{"formula": "ScTi2Pd8", "sg": "C2/m", "xc": "DFT (r2SCAN)", "unscreened Drude plasma energy [eV]": 2.78, "lowest of the three principal unscreened plasma energies [eV]": 2.39, "lowest plasmon energy [eV]": 9.54, "αs (opaque sample) [%]": 43, "T_vis of a 10 nm film [%]": 18, "width of the photon-energy range with hyperbolic dispersion [eV]": 0.00}